ordered Mg0.5Zn0.5O (R-3m) | rigid-ion Morse (force field) | energy relative to the Cmmm (form 1) structure: -122.0 meV/atom
2H-CuGaO2 (P63/mmc) | PBE+D4 (remark: doubtful: it includes the strain energy of another functional's geometry) | energy relative to the Cmmm (form 1) structure: -251.4 meV/atom